Crystal  System  Theory  Remark  Closest nonbonded contact between adsorbate H and surface O [Å]
atomic H adsorbed on amorphous SiO2 with 2.1 OSiMe3 and 2.1 OH per nm²  adsorbate surface density 0.69 × 10¹⁸ m⁻²  r2SCAN+rVV10  one small patch, and a learned potential made the glass; the surface is metastable, as it has a lower form; at best metastable, as a reacted form is lower in r2SCAN+rVV10  2.71